First-principles data

Within r²SCAN molecular dynamics, one impact of a neutral 25 eV Ar atom on tungsten (110) after deposition of 14.2 F per nm² onto the bare surface (along the surface normal, aiming point 0.1 Å from the uppermost W atom, trajectory missing F 1.6 Å above the top by 1.27 Å and F 1.6 Å above the top by 1.48 Å, 0 K slab, depth d > 0 below the host's highest atom, d < 0 above it) (remark: one trajectory, not a mean) is found to have a gain in potential energy (at 1.2 fs) of -0.02 eV, a gain in potential energy (at 7.1 fs) of 0.15 eV, a gain in potential energy (at 13 fs) of 1.70 eV, a gain in potential energy (at 20.4 fs) of 8.17 eV, a gain in potential energy (at 31.1 fs) of 17.10 eV and a gain in potential energy (at 35.6 fs) of 14.26 eV. Within HSE, interstitial H near the HfO2/GaAs(110) interface (6.2 Å into the GaAs from interface 2, the lower (110) face of GaAs against HfO2, bonded to 1 As + 1 Ga at charge +1, bonded to 1 Ga at charge -1) (remark: one site in one model; a metastable level; this method missed its lab check; includes rebonding) is found to have a vertical level above valence band of GaAs (charge 0 to -1) of 1.82 eV, a relaxation energy after the vertical transition (charge 0 to -1) of 1.47 eV and a mass-weighted displacement ΔQ between the charge states (0/-1) of 10.1 amu^½ Å. monoclinic (P21/c) ZrO2 with C on 3.12% of the anion sites and compensating vacancies on 3.12% of the O sites (stress-free, Zr32C2O60 cell) was studied in r²SCAN, where its mean static permittivity (at fixed strain) equals 20.1, its lowest principal static permittivity (at fixed strain) equals 17.9, its middle principal static permittivity (at fixed strain) equals 21.2 and its highest principal static permittivity (at fixed strain) equals 21.3. Within DD-r²SCAN, the Hf_Ga-Zn_Ga associate in monoclinic gallium sesquioxide (lowest-energy configuration for each charge state) (remark: not checked against measurements) is found to have a relaxation volume (charge +1, Fermi level at the valence band top) of 11.9 Å³ and a relaxation volume (charge +1, Fermi level at the conduction band bottom) of 19.1 Å³. The P_Si-Vac_C associate in beta-carborundum (3C polytype, charge 0, spin 1/2, about Cs symmetry, nucleus: Si with 4 C at 1.87 to 1.89 Å, 3.03 Å from the atom with the most spin) was studied in PBEsol on HSE06 geometries (remark: another electronic state than HSE06's), where its net spin on the atom (in its Voronoi cell) equals 0.014 electrons. Within r²SCAN with half a core hole, an O atom (neighbours Ga at 1.84 Å (which has 4 O), Zn at 1.91 Å (4 O), Ga at 1.94 Å (5 O)) in amorphous gallium zinc oxide with an atomic Ga:Zn ratio of 1:2 (sample 4, generated by quenching, no defect introduced, smeared by 1 eV, energy axis anchored to the peak position measured for ZnO) (remark: such values missed their lab check; a learned potential made the glass) is found to have an onset of the O K-edge absorption (where the cross-section reaches 0.25 Mb) of 532.70 eV, a centroid of the O K-edge absorption (over 528 to 548 eV) of 539.17 eV, a peak energy of the O K-edge absorption (1st of 2 peaks) of 536.4 eV and a peak energy of the O K-edge absorption (2nd of 2 peaks) of 540.8 eV. Within rev-vdW-DF2, Si(CH3)(OC(CH3)(CHC(CH3)(O))) adsorbed on Pt(111) is found to have a shortest bond from adsorbate Si to surface Pt of 2.32 Å, a shortest bond from adsorbate C to surface Pt of 2.11 Å, a shortest bond from adsorbate O to surface Pt of 2.20 Å, a C-Si bond length within the adsorbate of 1.87 Å, a Si-O bond length within the adsorbate of 1.67 Å and a longest O-C bond length within the adsorbate of 1.41 Å. the aqueous cleavage of the Si-N bond of Si(NH2)2(OH)-NH2 (a cluster model of silicon nitride) by HF with H3PO4 (3 further explicit waters, etchant at 1 mol/L, its parts already together, associative path) was studied in ωB97M-V/SMD//B3LYP-D4 (remark: this method missed its lab check), where its electronic energy of the sixth transition state relative to the separated reactants (Si-N breaks) equals -181.5 kJ/mol and its electronic energy of the product complex relative to the separated reactants equals -226.3 kJ/mol. An O atom (bonded to 2 In and 2 Zn at 1.97 to 2.33 Å) in amorphous indium zinc oxide with an atomic In:Zn ratio of 1:5 (sample 6, generated by quenching, no defect introduced) was studied in r²SCAN (remark: such values missed their lab check; a learned potential made the glass), where its quadrupole coupling C_Q of ¹⁷O equals 1.70 MHz and its field-gradient asymmetry η equals 0.70. N-site Ag in V2N (divanadium nitride) [No. 162] (the lowest of the inequivalent sites, rich limits set by the pure elements or spontaneous vacancies, ignoring other compounds) was studied in optB86b-vdW on r²SCAN geometries (remark: not checked against measurements), where its solution energy (V-rich, Ag from bulk Ag) equals 5.55 eV and its solution energy (N-rich, Ag from bulk Ag) equals 8.83 eV. Within LAK ΔSCF on r²SCAN geometries, a Zn atom (with a share of the trapped electrons; neighbours O at 2.02, 2.05 and 2.19 Å; nearest metal Zn at 2.45 Å; 3.25 Å from the defect) at an O vacancy holding one H (charge -1; as H on metal; the missing O was bonded to 2 Ga and 1 Zn; nearest metals Ga at 1.6 Å, Zn at 2.0 Å, Ga at 2.9 Å, Zn at 3.0 Å and Zn at 3.3 Å) in amorphous gallium zinc oxide with an atomic Ga:Zn ratio of 1:5 (remark: not checked against measurements; a learned potential made the glass; metals trap two of the electrons, and in HSE06 such forms are almost never as stable as charge +1; without the cell's charged background, about 0.2 eV higher per unit of positive charge) is found to have a core-level Zn 2p binding-energy shift (relative to its element's mean in the defect-free film) of 0.01 eV. Within r²SCAN-D4/SMD//B3LYP-D4 with no outer waters, the solution-phase reaction [WO3(OH)]⁻ + C2H6O2 ⇌ [WO2(C2H4O2)(OH)(H2O)]⁻ in water (ligand, in any protonation state: ethylene glycol) (remark: not checked against measurements, and ωB97M-V/SMD's mean absolute error on binding constants is 9.3 log units) is found to have a log10 of the equilibrium constant at 25 °C of 0.1. Within CCSD(T)//ωB97X-D3(BJ), the gas-phase dissociation TaCl4(OMe) → TaCl3(OMe) + Cl (remark: not checked against measurements) is found to have a bond dissociation energy at 0 K of 3.92 eV. The etch step *TiCl2 + *Cl → TiCl3(g) (the Ti is an adatom, and takes Cl from the terrace) on Ti(0001) with 3.4 Cl/nm² on the terrace (A = 1.19 nm² per surface cell) was studied in RPBE//r²SCAN+rVV10 (remark: not checked against measurements; its electronic state is in doubt; r2SCAN+rVV10's magnetism here may be an artefact; the open-shell product is less sure), where its overall barrier (largest rise from any state to a later one, desorption included) equals 3.42 eV. Co at the Ir(111)/Ti(0001) coincidence interface (1.02 nm² of interface per solute atom, supercell with 16:13 surface cells, rotation angle 13.9°, in-plane strains in Ti of 2.7% and 2.7%) was studied in RPBE (remark: the same calculation in r2SCAN missed its lab check; an idealized interface, with no sites tried inside the Ti; the interface's composition is only metastable; a lower structure may exist; the conductor would break within itself first), where its Rice-Wang change in the work of separation per solute atom (negative if embrittling) (solute on the Ti fracture surface) equals -0.05 eV. a near-interfacial O_i defect in the SiO2-on-4H-SiC(11-20) structure (1.7 Å into the 4H-SiC from interface 2, bonded to 3 Si at charge +2, bonded to 1 C + 1 Si at charge -2, Fermi level at the VBM of 4H-SiC, against O2 molecules) was studied in HISS (remark: one site in one model; not checked against measurements), where its formation energy (charge 0) equals -1.69 eV.